With GGA-PBEsol, we obtain for MoCoNi2 (F-43m, No. 216) a formation energy of 0.07 eV per atom.